Calculations on Sc8SnGe3N2 in Amm2 with DFT-HSE06 yield a density of states within about 0.4 eV of the Fermi level of 0.573 states/eV per atom.

Calculations on S substituting for P in BaPd2P4 in I4/mmm (1 in 16) with BLYP (remark: doubtful: it includes the strain energy of another functional's geometry) yield a substitution energy of 0.5 eV.

With r²SCAN+SOC, we obtain for TiMo3Al12 in Cm (remark: doubtful: the average over energy may be far from the value at the Fermi level itself, and can even change the other way) a density of states within about 0.4 eV of the Fermi level of 0.361 states/eV per atom.

With HSEsol, we obtain for RbLiPbCl6 in P312 a calculated band gap of 3.0 eV.

With PBEsol+DMFT, we obtain for the (11-20) surface of V3CrAl2C2 in P3m1 (4.3 Å film) a largest lasting moment of a d shell in the paramagnet of 0.268 μB, a largest instantaneous moment of a d shell of 1.919 μB and a mass enhancement of the quasiparticles of 1.201.

With DFT-HSE06, we obtain for the (100) surface of ZrTaW2C4 in P21/m (11.9 Å film) a work function of 4.8 eV.

Calculations on boron on the carbon site in Mo2PtC in P-3m1 (1 out of 9) with r²SCAN+SOC (remark: doubtful: it includes the strain energy of another functional's geometry) yield a substitution energy of -0.1 eV.

With DFT-r2SCAN, we obtain for Ge substituting for Ga (8-fold site) in BaGa3Al4 in P4/mmm (1 in 24) a lattice constant a of 4.586 Å, a lattice constant c of 8.007 Å, a mean distance from the doped site to its 8 nearest neighbours of 2.699 Å and a change in volume per atom of 0.164 %.

Calculations on YInSe2 in R3m with DFT-r2SCAN yield a formation energy of -1.5 eV/atom.

With DFT-r2SCAN, we obtain for TaRhNiCu in I-4m2 a density of states within about 0.2 eV of the Fermi level of 0.437 states/eV per atom and a mean Fermi velocity of 4.861 10⁵ m/s.

Calculations on In8GaBi2 in Immm with PET-OMAD-S (machine-learned potential) yield a volume of 27 Å³/atom.

Calculations on NiCoRuSi2 in Pmma with DFT-r2SCAN yield a mean distance from Ru to its 10 nearest neighbours of 2.482 Å.

Calculations on a sheet of MgSnSi2O6 in R3 (2 layers) with r²SCAN-L (remark: doubtful) yield an electron affinity of 0.7 eV.

Calculations on KLi2F3 in I4/mmm with DFT-HSE06 yield a formation energy of -3.0 eV/atom.

Calculations on manganese on the vanadium site in TiVO3 in R3c (1 out of 8) with DFT-PBEsol yield a net spin moment of the cell of 2 μB and a largest spin moment on one atom of 3.985 μB.

Calculations on Pd3Sn4 in C2/m with MACE-MPA-0 (machine-learned potential) yield a volume of 22 Å³/atom.

With DFT-r2SCAN, we obtain for ScAu4(001) surface in I4/m (slab thickness = 8.1 Å) a surface energy of 1.5 J/m2.

With MACE-MPA-0 (machine-learned potential), we obtain for Ru2BiO6 in P-31m a volume of 13 Å³/atom.

With DFT-PBEsol, we obtain for ZnTa2N4 in Fd-3m a volume of 12 Å³/atom.

With N12, we obtain for an ultrathin sheet of ordered InTe0.5S0.5 (remark: doubtful) an ionization potential of 5.5 eV.

Calculations on Sn substituting for Ta in CuTa2O6 in Immm (1 in 8) with PBEsol+DMFT yield a largest lasting moment of a d shell in the paramagnet of 0.823 μB and a largest instantaneous moment of a d shell of 0.929 μB.

Calculations on Pb substituting for Mo in Mo2C in P-31m (1 in 18) with optB86b-vdW yield a density of states within about 0.4 eV of the Fermi level of 0.610 states/eV per atom.

With DFT-r2SCAN, we obtain for Pb2Ge8SeS3Te6 in Cm an electron effective mass of 0.32 m_e.

Calculations on rhenium on the silicon site in β-WSi2 (1 out of 18) with DFT-PBEsol yield a calculated gap between filled and empty levels of 0.000 eV.

With DFT-HSE06, we obtain for K2Pb2AsSb in P3m1 a calculated widest gap near the Fermi level of 0.596 eV and a calculated gap between filled and empty levels of 0.596 eV.

Calculations on Au4As4Se3S in P1 with r²SCAN+D3(BJ) yield a volume of 23 Å³/atom.

Calculations on Pb substituting for Pt (site 2 of 2) in Pt2Cu4Al9 in R3 (1 in 4) with DFT-PBEsol yield a substitution energy of 5.5 eV.

With DFT-PBEsol, we obtain for Sc6FeZn5(001) surface in Immm (slab thickness = 20.6 Å) a calculated band gap of 0.0 eV.

Calculations on CoPt2(110) surface in I4/mmm (slab thickness = 7.6 Å) with DFT-HSE06 (remark: doubtful: it includes the strain energy of another functional's geometry) yield a surface energy of 2.0 J/m2.

Calculations on Ba3RaF8 in Pm-3m with DFT-r2SCAN yield a hole mass (harmonic mean over directions) of 3.036 m_e, a shear modulus (Hill average) of 24.68 GPa, a Young's modulus (Hill average) of 65.05 GPa, an energy of mixing from RaF2 and BaF2 in the Fm-3m structure of 2.537 meV/atom, a Poisson's ratio (Hill average) of 0.318 and a longitudinal speed of sound in a polycrystal of 4.141 km/s.

Calculations on Ag2SnTiTe4 in Fmm2 with DFT-HSE06 yield a calculated band gap of 0.7 eV.

With DFT-r2SCAN, we obtain for a neutral tin-site vacancy (next to 1 Ag, 2 Au and 3 Ni) in Ni2AuAgSn4 in C2/m (vs. pure elements, 32 atoms/cell) a formation energy of 2.0 eV.